Computed values

| Compound | System | Theory | Remark | Activation energy of non-dissociative desorption at 250 °C (Arrhenius) [eV] | Base-10 logarithm of the rate constant for desorption of the intact molecule in s⁻¹ at 150 °C | Base-10 logarithm of the rate constant for desorption of the intact molecule in s⁻¹ at 250 °C | Base-10 logarithm of the rate constant for desorption of the intact molecule in s⁻¹ at 350 °C |
|---|---|---|---|---|---|---|---|
| a-HfO2 with an OH site density of 6.7 sites/nm² | HfCl4 adsorbed on a full inhibitor layer of phenylphosphonic acid (bound by PhPO3H2 + OH* → PC6H5O3* + H* + H2O; 3.3 per nm²), less one molecule per cell,, surface cell area 1.19 nm² | transition-state theory on optB88-vdW//r²SCAN+rVV10 | not checked against measurements; one patch of a glass that a learned potential made; with estimated vibrations | 1.59 | -1.2 | 2.5 | 4.9 |